Simulation summary

Compound & Space group & Case & Theory & Remark & Result \\
\hline
zincblende aluminum arsenide & F4̄3m & C diffusing interstitially, path: the lowest for long-range travel, charge -2 & DFT (r2SCAN) & a rival form or path lies close; not checked against measurements & volume of migration, defined as +∂Em/∂p 5.7 Å³; lowest slope of migration energy vs. tensile biaxial strain in the (001) plane among hop orientations -31 meV/%; rate of change of the diffusion barrier with equibiaxial tensile strain in the (001) plane, highest value over orientations -25 meV/%; smallest signed change in migration barrier per unit tensile strain over all orientations, uniaxial stress along [110] -31 meV/%; (∂Em/∂ε)_max over orientations, uniaxial stress along [110], tension positive 1 meV/% \\
bromellite (beryllium oxide) & - & migration of the N_O–V_O pair, path: the lowest for long-range travel within one plane, charge -1 & DFT (r2SCAN) & a rival form or path lies close; not checked against measurements & volume of migration, defined as +∂Em/∂p 4.6 Å³; slope of migration energy vs. tensile biaxial strain in the (001) plane -140 meV/%; smallest signed change in migration barrier per unit tensile strain over all orientations, uniaxial stress along [100] -83 meV/%; (∂Em/∂ε)_max over orientations, uniaxial stress along [100], tension positive 9 meV/% \\
bcc tungsten & - & vacancy-mediated vanadium diffusion on the W sublattice, path: the lowest for long-range travel & RPBE & a rival form or path lies close; the same calculation in PBEsol missed its lab check & volume of migration, defined as +∂Em/∂p 0.7 Å³; lowest slope of migration energy vs. tensile biaxial strain in the (110) plane among hop orientations -73 meV/%; rate of change of the diffusion barrier with equibiaxial tensile strain in the (110) plane, highest value over orientations 44 meV/%; smallest signed change in migration barrier per unit tensile strain over all orientations, uniaxial stress along [100] -7 meV/%; (∂Em/∂ε)_max over orientations, uniaxial stress along [100], tension positive -3 meV/% \\
cubic yttrium oxide & Ia3̄ & migration of the In_Y–V_Y pair, path: the lowest for long-range travel, charge -3 & DFT-PBEsol & a rival form or path lies close; not checked against measurements & volume of migration, defined as +∂Em/∂p -0.3 Å³; lowest slope of migration energy vs. tensile biaxial strain in the (001) plane among hop orientations -117 meV/%; rate of change of the diffusion barrier with equibiaxial tensile strain in the (001) plane, highest value over orientations 129 meV/%; smallest signed change in migration barrier per unit tensile strain over all orientations, uniaxial stress along [110] -118 meV/%; (∂Em/∂ε)_max over orientations, uniaxial stress along [110], tension positive 84 meV/% \\
tetragonal germanium dioxide & - & Ta diffusing interstitially, path: the lowest for long-range travel along one line, charge +3 & hybrid DFT (HSE06) & a rival form or path lies close; not checked against measurements & volume of migration, defined as +∂Em/∂p -3.2 Å³; slope of migration energy vs. tensile biaxial strain in the (001) plane 38 meV/%; smallest signed change in migration barrier per unit tensile strain over all orientations, uniaxial stress along [100] -51 meV/%; (∂Em/∂ε)_max over orientations, uniaxial stress along [100], tension positive 72 meV/% \\
cubic scandium oxide & - & Sn diffusing interstitially, path: the lowest for long-range travel, charge +4 & DFT (r2SCAN) & a rival form or path lies close; not checked against measurements & volume of migration, defined as +∂Em/∂p 9.7 Å³; lowest slope of migration energy vs. tensile biaxial strain in the (001) plane among hop orientations -205 meV/%; rate of change of the diffusion barrier with equibiaxial tensile strain in the (001) plane, highest value over orientations -65 meV/%; smallest signed change in migration barrier per unit tensile strain over all orientations, uniaxial stress along [110] -112 meV/%; (∂Em/∂ε)_max over orientations, uniaxial stress along [110], tension positive 14 meV/% \\
zinc-blende GaAs & F-43m & Br migration by the interstitial mechanism, path: the lowest for long-range travel, charge +1 & DFT (r2SCAN) & this method missed its lab check & volume of migration, defined as +∂Em/∂p 4.8 Å³; lowest slope of migration energy vs. tensile biaxial strain in the (001) plane among hop orientations -73 meV/%; rate of change of the diffusion barrier with equibiaxial tensile strain in the (001) plane, highest value over orientations 71 meV/%; smallest signed change in migration barrier per unit tensile strain over all orientations, uniaxial stress along [110] -37 meV/%; (∂Em/∂ε)_max over orientations, uniaxial stress along [110], tension positive 37 meV/% \\